Calculated properties

With Boltzmann equation in PET-MAD, on a structure that the potential relaxed and DFT didn't, we obtain for HfSnO₄ [Cmmm, #65] (temperature: 300) an off-diagonal fraction κOD/κL at 300 K (phonon Boltzmann transport, MLFF) of 0.68 %, a τ_4ph⁻¹/τ_tot⁻¹ for heat-carrying phonons at T = 300 K (machine-learned potential, Boltzmann equation) of 3.5 %, a phonon mean free path at 50% cumulative lattice thermal conductivity at 300 K (BTE, machine-learning potential) of 69.2 nm, a MLIP lattice thermal conductivity in the a direction at 300 K from the phonon BTE of 24.72 W m⁻¹ K⁻¹, a κph,b (300 K, MLIP + BTE) of 26.64 W m⁻¹ K⁻¹ and a MLIP-based BTE lattice thermal conductivity along c at 300 K of 44.88 W m⁻¹ K⁻¹.

Calculations on Be₄SiAs₂Se₃ [I-4m2, #119] (temperature: 300) with Boltzmann equation in PET-MAD, on a structure that the potential relaxed and DFT didn't yield an off-diagonal fraction κOD/κL at 300 K (phonon Boltzmann transport, MLFF) of 0.20 %, a τ_4ph⁻¹/τ_tot⁻¹ for heat-carrying phonons at T = 300 K (machine-learned potential, Boltzmann equation) of 9.4 %, a phonon mean free path at 50% cumulative lattice thermal conductivity at 300 K (BTE, machine-learning potential) of 143.4 nm, a MLIP lattice thermal conductivity in the a direction at 300 K from the phonon BTE of 84.00 W m⁻¹ K⁻¹, a κph,b (300 K, MLIP + BTE) of 84.00 W m⁻¹ K⁻¹ and a MLIP-based BTE lattice thermal conductivity along c at 300 K of 51.24 W m⁻¹ K⁻¹.